First-principles data

the reaction SiH3N(CH3)2* → SiH2N(CH3)2* + H* on Si-terminated IrSi(011) (axes b < a < c) was studied in r2SCAN+rVV10//rev-vdW-DF2 (remark: not checked against measurements; a pose with a barely broken bond is lower), where its reaction energy relative to isolated adsorbed species, without coadsorbate interactions equals -1.81 eV.

Within rev-vdW-DF2//r2SCAN+rVV10, the reaction Si (adatom) + Ga (top layer) → Si (top layer) + Ga (adatom) (an adatom's exchange into the top layer) on clean (11-20)-oriented GaN surface (1.14 nm² surface cell) (remark: not checked against measurements) is found to have a ΔE_rxn of -2.11 eV.